Q: What does r2SCAN+rVV10 give for a surface Ta atom (bonded to 5 N, and to Ru of the adsorbate; level with the adsorbate-free surface's top heavy atom) beside intact adsorbed Ru(EtCp)2 on bare cubic TaN(100), distorted (coverage 0.65 per nm²) (remark: the thin slab distorts; the surface is metastable, as it has a lower form; a lower magnetic state wasn't used; partly dissociated, with a bond stretched by over 18%; a bond of the surface opens)?
A: The shortest bond length Ta-N is 2.15 Å, the longest bond length Ta-N is 2.76 Å and the bond length Ta-Ru (to the adsorbate) is 2.28 Å.